compound, case, functional, remark, isotropic hyperfine coupling constant of ⁵⁹Co [MHz], axial part (A_∥ − A_iso)/2 of the ⁵⁹Co hyperfine coupling [MHz]
Si, "complex formed by substitutional Sn and Co at an interstitial site, charge +1, spin 1, about C2v symmetry, nucleus: Co with 9 Si at 2.40 to 2.77 Å and 1 Sn at 2.85 Å, part of the defect and with the most spin", hybrid DFT (HSE06), "transition-metal guests' couplings missed their lab check; the orbital term is left out, and may be large", -120, -1.22